{"compound": "orthorhombic O5 Sr1 V2", "space_group": "Pmmn, #59", "method": "r2SCAN+rVV10", "elongation of the Wulff shape": 1.15, "equilibrium crystal shape (ECS) flatness": 1.04, "dominant facet family's share of the equilibrium crystal shape (ECS) area [%]": 36, "average surface energy of the equilibrium crystal shape [J/m^2]": 1.05, "formation energy E_f of 5 nm NPs [eV per atom]": -2.841, "particle sphericity from the Wulff construction": 0.91}
{"compound": "ε-Ni3N", "method": "r2SCAN", "elongation of the Wulff shape": 1.04, "equilibrium crystal shape (ECS) flatness": 1, "dominant facet family's share of the equilibrium crystal shape (ECS) area [%]": 43, "average surface energy of the equilibrium crystal shape [J/m^2]": 1.78, "formation energy E_f of 5 nm NPs [eV per atom]": 0.160, "particle sphericity from the Wulff construction": 0.96}
{"compound": "tetragonal Ac5 Ba1 Se8", "space_group": "I-4, #82", "method": "r2SCAN+rVV10", "elongation of the Wulff shape": 1.01, "equilibrium crystal shape (ECS) flatness": 1, "average surface energy of the equilibrium crystal shape [J/m^2]": 0.79, "formation energy E_f of 5 nm NPs [eV per atom]": -2.191, "particle sphericity from the Wulff construction": 0.98, "A({001})/A_total from the Wulff construction [%]": 4.3}
{"compound": "ScAg2Ga", "space_group": "Fm-3m", "method": "r2SCAN", "elongation of the Wulff shape": 1, "equilibrium crystal shape (ECS) flatness": 1, "average surface energy of the equilibrium crystal shape [J/m^2]": 1.12, "formation energy E_f of 5 nm NPs [eV per atom]": -0.134, "particle sphericity from the Wulff construction": 0.95}
{"compound": "Mn2Pd5Cu", "space_group": "I4/mmm", "method": "r2SCAN", "elongation of the Wulff shape": 1.01, "equilibrium crystal shape (ECS) flatness": 1, "average surface energy of the equilibrium crystal shape [J/m^2]": 1.60, "formation energy E_f of 5 nm NPs [eV per atom]": -0.170, "particle sphericity from the Wulff construction": 0.94}
{"compound": "YIr2B2", "space_group": "Fddd", "method": "r2SCAN", "elongation of the Wulff shape": 1.05, "equilibrium crystal shape (ECS) flatness": 1.176, "dominant facet family's share of the equilibrium crystal shape (ECS) area [%]": 48, "average surface energy of the equilibrium crystal shape [J/m^2]": 1.81, "formation energy E_f of 5 nm NPs [eV per atom]": -0.631, "particle sphericity from the Wulff construction": 0.94}
{"compound": "tetragonal Si1 V7", "space_group": "I4/mmm, #139", "method": "r2SCAN", "elongation of the Wulff shape": 1, "equilibrium crystal shape (ECS) flatness": 1.06, "average surface energy of the equilibrium crystal shape [J/m^2]": 2.64, "formation energy E_f of 5 nm NPs [eV per atom]": 0.072, "particle sphericity from the Wulff construction": 0.97, "A({001})/A_total from the Wulff construction [%]": 10.3}
{"compound": "hexagonal B1 Bi1 Hf2", "space_group": "P6_3/mmc, #194", "method": "r2SCAN+rVV10", "elongation of the Wulff shape": 1, "equilibrium crystal shape (ECS) flatness": 1.183, "dominant facet family's share of the equilibrium crystal shape (ECS) area [%]": 30, "average surface energy of the equilibrium crystal shape [J/m^2]": 1.69, "formation energy E_f of 5 nm NPs [eV per atom]": -0.330, "particle sphericity from the Wulff construction": 0.94}
{"compound": "GdHf2N3", "space_group": "P-3m1", "method": "r2SCAN", "elongation of the Wulff shape": 1, "equilibrium crystal shape (ECS) flatness": 1.04, "dominant facet family's share of the equilibrium crystal shape (ECS) area [%]": 83, "average surface energy of the equilibrium crystal shape [J/m^2]": 1.562, "formation energy E_f of 5 nm NPs [eV per atom]": -1.721, "particle sphericity from the Wulff construction": 0.84}
{"compound": "orthorhombic Au1 Ca1 In1", "space_group": "Pnma, #62", "method": "r2SCAN+rVV10", "elongation of the Wulff shape": 1.01, "equilibrium crystal shape (ECS) flatness": 1.13, "dominant facet family's share of the equilibrium crystal shape (ECS) area [%]": 23, "average surface energy of the equilibrium crystal shape [J/m^2]": 0.98, "formation energy E_f of 5 nm NPs [eV per atom]": -0.572, "particle sphericity from the Wulff construction": 0.96}
{"compound": "monoclinic Se4 Si1 Sr2", "space_group": "P2_1/c, #14", "method": "r2SCAN+rVV10", "elongation of the Wulff shape": 1.1, "equilibrium crystal shape (ECS) flatness": 1.13, "dominant facet family's share of the equilibrium crystal shape (ECS) area [%]": 36, "average surface energy of the equilibrium crystal shape [J/m^2]": 0.43, "formation energy E_f of 5 nm NPs [eV per atom]": -1.516, "particle sphericity from the Wulff construction": 0.886}
{"compound": "Nb2Se2S", "space_group": "P21/m", "method": "r2SCAN+D4", "elongation of the Wulff shape": 1.01, "equilibrium crystal shape (ECS) flatness": 2.48, "dominant facet family's share of the equilibrium crystal shape (ECS) area [%]": 55, "average surface energy of the equilibrium crystal shape [J/m^2]": 0.56, "formation energy E_f of 5 nm NPs [eV per atom]": -1.018, "particle sphericity from the Wulff construction": 0.77}